DFT results

At the WC level, SnMgN2 in R-3m shows a mean electron mass of 0.15 electron masses.